Calculations on the (10-10) facet of Ti2InN MAX phase (terminated by Ti2In over Ti2In) with r2SCAN yield a work function of 3.85 eV.
Calculations on the (0001) facet of C14 Laves phase TaFe2 (terminated by 3 Fe over Ta) with r2SCAN yield a work function of 4.59 eV.
Calculations on the (0001) surface of TmCo3B2 (P6/mmm) (ending in 3 Co over TmB2) with r2SCAN yield a work function of 4.62 eV.
Calculations on the (001) facet of Hf2Zr2C3 (C2/m, monoclinic) (terminated by Hf over C) with r2SCAN yield a work function of 3.40 eV.
With r2SCAN, we obtain for the (101) facet of ZrGa (I4_1/amd, tetragonal) (terminated by Ga over Zr and Ga) a work function of 3.84 eV.
With r2SCAN, we obtain for the (110) facet of B2 MgRh (terminated by MgRh over MgRh) a work function of 4.32 eV.
Calculations on the (10-10) facet of La5Sb3Br (P6_3/mcm, hexagonal) (terminated by LaSbBr over La) with r²SCAN+rVV10 yield a work function of 2.91 eV.
Calculations on the (103) facet of SrAu2Ge2 (I4/mmm, tetragonal) (terminated by Au over Ge) with r2SCAN yield a work function of 4.00 eV.
Calculations on the (010) facet of La3Cu (Cmcm, orthorhombic) (terminated by La over 2 La) with r2SCAN yield a work function of 3.11 eV.
With r2SCAN, we obtain for the (100) facet of Zr4NiP (P4/mcc, tetragonal) (terminated by a half layer of P over Zr) a work function of 3.90 eV.
With r2SCAN, we obtain for the (0001) surface of NdCuSi (P63/mmc) (ending in Nd over CuSi) a work function of 3.29 eV.
With r2SCAN, we obtain for the (001) surface of NbVP (Pnma) (ending in Nb over P) a work function of 4.23 eV.
Calculations on the (011) facet of Sc2ZrN3 (Immm, orthorhombic) (terminated by a half layer of Sc over N and Sc) with r2SCAN yield a work function of 2.24 eV.
Calculations on the (001) facet of La2Ag3InGa4 (P-4m2, tetragonal) (terminated by Ag over 2 Ga) with r2SCAN yield a work function of 4.25 eV.
Calculations on the (210) facet of PdAsSe (P2_13, cubic) (terminated by As over As) with r2SCAN yield a work function of 4.96 eV.
With r2SCAN, we obtain for the (100) facet of L21 Ni2NbSn (terminated by 2 Ni over NbSn) a work function of 4.79 eV.
Calculations on the (0001) facet of ScPtSn (P-62c, hexagonal) (terminated by Pt over 3 Sn) with r2SCAN yield a work function of 4.55 eV.
With r2SCAN, we obtain for the (110) facet of W2FeB2 (P4/mbm, tetragonal) (terminated by a half layer of B over W) a work function of 4.66 eV.
Calculations on the (201) facet of Ho2Cu2In (P4/mbm, tetragonal) (terminated by Cu over Ho) with r2SCAN yield a work function of 3.52 eV.
Calculations on the (0001) facet of ScMnSi (P-62m, hexagonal) (terminated by Sc3Si over Mn3Si2) with r2SCAN yield a work function of 3.71 eV.
Calculations on the (011) facet of Sc2SbSe (Pmmn, orthorhombic) (terminated by Se over Sc) with r2SCAN yield a work function of 3.24 eV.
Calculations on the (110) facet of La2MgPd2 (P4/mbm, tetragonal) (terminated by a half layer of Mg over La) with r2SCAN yield a work function of 3.11 eV.
With r2SCAN, we obtain for the (110) facet of MgCu2-type BaRh2 (terminated by a half layer of Rh over BaRh) a work function of 2.90 eV.
Calculations on the (001) facet of La3SbN2 (Pmmn, orthorhombic) (terminated by Sb over 2 La) with r2SCAN yield a work function of 2.58 eV.
With r2SCAN, we obtain for the (111) facet of NbRuSb half-Heusler (terminated by Nb over Ru) a work function of 3.40 eV.
Calculations on the (100) facet of antiperovskite Ba3SnO (Pm-3m, cubic) (terminated by Ba2O over BaSn) with r²SCAN+rVV10 yield a work function of 2.63 eV.
Calculations on the (11-20) surface of Zr3Pd2PtIn3 (P-62m) (ending in half a plane of In over In) with r2SCAN yield a work function of 4.20 eV.
Calculations on the (10-10) facet of CaCdSn (P-62m, hexagonal) (terminated by Ca over Sn) with r2SCAN yield a work function of 3.12 eV.
With r2SCAN, we obtain for the (100) surface of Sc3MgRu2 (P4/mmm) (ending in half a plane of Sc over MgRu2) a work function of 3.20 eV.
With r2SCAN, we obtain for the (101) facet of MgTaIr2 (I4/mmm, tetragonal) (terminated by a half layer of Mg over Ir) a work function of 4.10 eV.
With r2SCAN, we obtain for the (10-11) surface of C40 CrSi2 (P6222) (ending in 2 Si over Si) a work function of 4.92 eV. Experimentally, CrSi2 (P6222) has a work function of 3.78 eV.
Calculations on the (110) facet of Ca19In8N7 (Fm-3m, cubic) (terminated by 3 Ca (out of Ca7N2) over Ca4N2 (out of Ca7N2) and 2 In) with r2SCAN yield a work function of 3.24 eV.